Simulation summary

crystal & symmetry & case & expt. & functional & remark & result \\
\hline
Ga3AlN4 & P3m1 & -0.75% uniaxial strain along [0001] & Al0.25Ga0.75N (alloy): optical gap = 4.2 eV (film, nanostructure, 10 K, approximate absorption edge, waveguide layer in GaN quantum dot heterostructure, photoluminescence excitation) & PBE & - & calculated bandgap 2.21 eV \\
aluminium orthovanadate & I$\bar{4}$m2 & +1% biaxial strain in the (100) plane, other dimensions held & - & PBE & - & calculated bandgap 0.58 eV \\
1T-manganese ditelluride & P$\bar{3}$m1 & - & MnTe2 (pyrite, Pa-3): ordered moment = 5 μB (for Mn) & r2SCAN & - & DOS within ~0.2 eV of E$_{F}$ 0.382 states/eV per atom; average band velocity magnitude at E$_{F}$ 6.463 10⁵ m/s; spin polarization near E$_{F}$ 66.11 %; maximum site-projected spin moment 3.470 Bohr magnetons \\
Sc4AlN5 & Immm & +1.5% biaxial strain in the (001) plane & - & WC & - & strain energy E$_{s}$ 7.340 meV atom⁻¹; mean in-plane stress (negative in compression) 7.149 GPa \\
RuCo$_{3}$PtSi$_{10}$ & Imm2 & - & - & r2SCAN & - & DOS within ~0.4 eV of E$_{F}$ 0.350 states/eV per atom \\
V$_{3}$B$_{4}$ & Immm & +2% biaxial strain in the (010) plane & - & revTPSS & - & DOS within ~0.2 eV of E$_{F}$ 0.409 states/eV per atom \\
W$_{2}$MoSi$_{6}$ & C222 & -0.5% uniaxial strain along [001] & - & PBE & - & a-axis length 4.619 Å; b 8.009 Å; cell length c 6.599 Å; calculated density 8.599 g/cc; average nearest-neighbor distance ⟨d$_{NN}$⟩ 2.563 Å; shortest bond length from Mo to its first coordination sphere 2.573 Å \\
Cd$_{2}$FeClBr$_{5}$ & P3m1 & -1.5% biaxial strain in the (0001) plane & - & rVV10 & - & a-axis length 3.864 Å; cell length c 18.63 Å; calculated density 4.933 g/cc; average nearest-neighbor distance ⟨d$_{NN}$⟩ 2.726 Å; shortest bond length from Cl to its first coordination sphere 2.678 Å; d$_{max}$ from Cl to its first coordination shell 2.678 Å \\
Li$_{6}$S$_{2}$HBr & C2 & - & - & optB88-vdW & doubtful: it includes the strain energy of another functional's geometry & E$_{form}$ -1.26 eV per atom \\
Cs$_{2}$SnPbCl$_{6}$ & P4/mmm & - & - & PBEsol & - & electron band mass 0.19 m_e \\
Fe$_{3}$Pt$_{4}$Ni$_{5}$ & Pmmm & +2.4% uniaxial strain along [001] & - & PBEsol & - & atomic volume 12.4 A^3/atom \\
Ni$_{4}$Cd$_{3}$Si$_{3}$ & Pm & +2.4% biaxial strain in the (100) plane & - & PBEsol & doubtful & strain energy E$_{s}$ 11.25 meV atom⁻¹ \\